Calculations on the point defect Se_Te (next to 3 Pt) in PtPdTe4 in P-3m1 (substitution level 1/16) with PET-OMAD-S (machine-learned potential) yield a substitutional energy of 0.12 eV.

Calculations on the point defect Ga_Zn in B3 zinc oxide (substitution level 1/16) with PBE+D3(BJ) (remark: doubtful: it includes the strain energy of another functional's geometry) yield a substitutional energy of -0.25 eV.

With PBE, we obtain for the point defect Ba_Y in rock-salt yttrium phosphide (substitution level 1/16) (remark: doubtful: it includes the strain energy of another functional's geometry) a substitutional energy of 2.83 eV.

Calculations on the point defect Cu_Zn in sanmartinite (zinc tungstate) (substitution level 1/4) with PBE yield a substitutional energy of 2.23 eV.

Calculations on the point defect Sn_In (site 4 of 4) in In2GaN3 in P3m1 (substitution level 1/12) with LDA (remark: doubtful: it includes the strain energy of another functional's geometry) yield a substitutional energy of 0.21 eV.

With PBE, we obtain for the point defect Ga_Si in ordered Si0.5Sn0.5 in R-3m (substitution level 1/14) (remark: doubtful: it includes the strain energy of another functional's geometry) a substitutional energy of 0.10 eV.

Calculations on the point defect N_O (next to 1 Ir and 2 Ti) in TiIrO4 in Pmmm (substitution level 1/16) with PBE yield a substitutional energy of 3.68 eV.

Calculations on the point defect Pb_Ga (site 5 of 5) in Ga5AlAs6 in P3m1 (substitution level 1/15) with PBE yield a substitutional energy of 1.44 eV.

Calculations on the point defect In_La in LaLuF6 in P2/m (substitution level 1/4) with r²SCAN (remark: doubtful) yield a substitutional energy of 6.20 eV.

With r²SCAN+rVV10, we obtain for the point defect Mn_Si in ordered Ge0.8Si0.2 in I-4m2 (substitution level 1/6) (remark: doubtful: it includes the strain energy of another functional's geometry) a substitutional energy of 1.43 eV.

With r²SCAN, we obtain for the point defect Zn_Al (site 1 of 5) in GaAl5Sb6 in P3m1 (substitution level 1/15) (remark: doubtful) a substitutional energy of 0.66 eV.

Calculations on Bi substituting for Ge in alpha-cristobalite GeO2 in P41212 (1 in 8) with PBE (remark: doubtful) yield a substitutional energy of 2.87 eV.

With SevenNet-l3i5+D3(BJ) (machine-learned potential), we obtain for the point defect Hg_In (site 1 of 3) in ordered In0.75Ga0.25S in P3m1 (substitution level 1/12) a substitutional energy of 1.23 eV.

Calculations on the point defect As_Si (site 2 of 2) in R8 silicon in R-3 (substitution level 1/32) with revPBE (remark: doubtful: it includes the strain energy of another functional's geometry) yield a substitutional energy of 0.51 eV.

Calculations on the point defect C_N in actinium nitride (AcN) in P6_3mc (substitution level 1/24) with PBEsol yield a substitutional energy of 3.66 eV.

Calculations on the point defect Zn_Ga (site 2 of 4) in Ga6P5N in Cm (substitution level 1/18) with r²SCAN+rVV10 yield a substitutional energy of 0.72 eV.

Calculations on the point defect C_N (site 4 of 4) in Ga2AlN2P in P3m1 (substitution level 1/12) with r²SCAN yield a substitutional energy of 0.91 eV.

Calculations on the point defect Ti_Sc (site 1 of 3) in YSc3O6 in R3 (substitution level 1/12) with PBEsol yield a substitutional energy of 2.06 eV.

Calculations on the point defect Sc_Ti in titanium trialuminide (TiAl3) in C2/m (substitution level 1/6) with PBEsol yield a substitutional energy of 0.28 eV.

With MS2, we obtain for the point defect In_Sn in HfSn2GeO8 in Immm (substitution level 1/4) (remark: doubtful: it includes the strain energy of another functional's geometry) a substitutional energy of 2.71 eV.

With r²SCAN, we obtain for N substituting for O (site 16 of 16) in Ba3SrMo4O16 in P1 (1 in 32) a substitutional energy of 5.16 eV.

With PW91, we obtain for the point defect F_O (site 3 of 5) in In2GeSiO7 in Cm (substitution level 1/21) (remark: doubtful: it includes the strain energy of another functional's geometry) a substitutional energy of 0.26 eV.

Calculations on the point defect As_Ge in ordered RuGe0.25Si0.75 in R3 (substitution level 1/4) with PBEsol yield a substitutional energy of 0.51 eV.

With PBEsol+D3, we obtain for the point defect Br_Te (site 1 of 2) in epsilon-gallium telluride in P-6m2 (substitution level 1/16) (remark: doubtful: it includes the strain energy of another functional's geometry) a substitutional energy of 0.10 eV.

Calculations on the point defect Al_Ga in copper gallium diselenide (CuGaSe2) in P3m1 (substitution level 1/9) with PBEsol yield a substitutional energy of -0.49 eV.

Calculations on the point defect Al_In (site 1 of 2) in InGa2N3 in Cm (substitution level 1/4) with PBEsol yield a substitutional energy of -2.91 eV.

Calculations on Cr substituting for W (next to 6 Se) in W2Se3Te in P3m1 (1 in 8) with SevenNet-l3i5 (machine-learned potential) (remark: doubtful: it includes the strain energy of another functional's geometry) yield a substitutional energy of 0.50 eV.

With PET-OMat-S (machine-learned potential), we obtain for the point defect Ti_Mo (site 2 of 2) in VMoN2 in P-3m1 (substitution level 1/8) a substitutional energy of -1.97 eV.

With PET-OMat-S (machine-learned potential), we obtain for the point defect Al_Ge (site 2 of 2) in Ge5HfN8 in I-4 (substitution level 1/10) a substitutional energy of -1.86 eV.

Calculations on the point defect Hf_Zr in C15 ZrV2 (substitution level 1/8) with PBEsol yield a substitutional energy of -0.04 eV.

Calculations on N substituting for O (site 1 of 6) in Ba3Sr3P4O16 in C2/m (1 in 16) with SevenNet-0+D3(BJ) (machine-learned potential) yield a substitutional energy of 5.09 eV.

Calculations on the point defect W_Ti in titanium aluminide (TiAl) in P-6m2 (substitution level 1/18) with PBE (remark: doubtful: it includes the strain energy of another functional's geometry) yield a substitutional energy of 0.22 eV.